Simulation summary

Q: What does MS-B86bl give for ordered AgTaSe2.5S0.5 (No. 8) (uniaxial [010] strain of +2%)?
A: The theoretical electronic band gap is 0.00 eV.

Task: estimate the DFT-HSE06 result for PuOs2Si2 (No. 139).
Answer: theoretical electronic band gap 0.00 eV

Task: estimate the GW (G0W0 from r2SCAN) result for ordered Mg0.5Cd0.25Zn0.25O (No. 156) (+1.2% (0001) biaxial strain).
Answer: theoretical electronic band gap 2.33 eV

Task: estimate the GAM result for Y4NO3 (No. 221).
Answer: theoretical electronic band gap 0.00 eV

Q: What does DFT-PBEsol give for Ni2In3 (No. 164) (uniaxial [0001] strain of +2.4%)?
A: The theoretical electronic band gap is 0.00 eV.

Task: estimate the LDA (VWN) result for Cr3Au (No. 223).
Answer: theoretical electronic band gap 0.00 eV

Task: estimate the r2SCAN+D3(BJ) result for VSn2S4Se2 (No. 8) (without spin polarization).
Answer: theoretical electronic band gap 0.00 eV

Q: What does GW (G0W0 from PBE) give for SnAsS3 (No. 12)?
A: The theoretical electronic band gap is 1.71 eV.